DFT results

- CaMn2As2 (P4/nmm): PBEsol+SOC (remark: not the ground state) net magnetic moment 1.43 μB/atom
- Fe12Co3Ni (Pm-3m): AM05 net magnetic moment 2.28 μB/atom
- Fe2Pt (P-3m1): GGA-PBEsol net magnetic moment 2.01 μB/atom
- NiMoF6 (R-3): LDA+U net magnetic moment 0.00 μB/atom
- WV3O8 (P2/m): HSE03 net magnetic moment 0.33 μB/atom
- rutile vanadium(IV) oxide, +1.5% shear, axes [001] and [100]: LDA+SOC net magnetic moment 0.30 μB/atom
- InCdTiCl6 (P312): vdW-DF-C09 net magnetic moment 0.11 μB/atom
- CuMoO4 (cupric molybdate) (Cmcm): HSE03 net magnetic moment 0.17 μB/atom
- FeBi2PbO6 (R3), R3-ordered, unlike-pair fraction 29%: HSE net magnetic moment 0.41 μB/atom
- RbCoCrF6 (P312): HSE net magnetic moment 0.67 μB/atom
- Fe2B3 (Cmcm): HSE net magnetic moment 1.28 μB/atom
- NaLi2MoF6 (R-3): GGA-PBEsol net magnetic moment 0.30 μB/atom
- ZrCr4Co (P4/mmm): r2SCAN+rVV10 (remark: doubtful: the run may have ended in a false, metastable or unconverged electronic or spin state) net magnetic moment 0.18 μB/atom
- C16H24Br4CuN2 (C2): optB86b-vdW+U net magnetic moment 0.02 μB/atom
- Mn2CrSi (I4/mmm): PBEsol+SOC (remark: doubtful) net magnetic moment 0.28 μB/atom
- FePd5 (P4/mmm): r²SCAN net magnetic moment 0.79 μB/atom
- CaVS3 (Pnma): OFR2 net magnetic moment 0.20 μB/atom
- MnRuZn4 (Immm): GGA-PBEsol (remark: not the ground state) net magnetic moment 0.61 μB/atom
- Cr8Co (I4/mmm), +2.4% uniaxial strain along [100], other dimensions held: GGA-PBEsol net magnetic moment 0.26 μB/atom
- GaCoF6 (R-3): BEEF-vdW net magnetic moment 0.50 μB/atom
- FeTi2BiO6 (I4mm), on the lattice of ScTi2BiO6: GGA-PBEsol net magnetic moment 0.38 μB/atom
- Cr2Au5Si (Pbam): optB86b-vdW (remark: not the ground state) net magnetic moment 0.91 μB/atom
- Fe7Al (I4/mmm), (001) plane strained biaxially by +1.2%: r²SCAN net magnetic moment 2.22 μB/atom
- Tl2MnGeTe4 (I-42m): HSE net magnetic moment 0.00 μB/atom